4H-silicon carbide, vanadium substituting for Si, 4H polytype, charge -1, spin 1, on the quasi-cubic site of Si, about C3v symmetry, nucleus: V with 4 C at 2.02 to 2.06 Å, part of the defect and with the most spin; DD-PBE0 on HSE06 geometries (remark: transition-metal guests' couplings missed their lab check; the orbital term is left out, and may be large); A_iso(⁵¹V) -66.8 MHz; ⁵¹V anisotropic hyperfine coupling constant b (A_∥ = A_iso + 2b) 6.45 MHz